DFT results

Σ27(115) copper grain boundary (second variant) with sulfur occupying interstice 3; r2SCAN (CP2K, on a learned potential's structure, transmission mesh ang: 130); specific resistance 0.656 fΩ m²
(213̄0) grain boundary in ruthenium with sulfur replacing the host atom at the more open site; r2SCAN; excess volume 0.889 Å; specific resistance 0.95 fΩ m²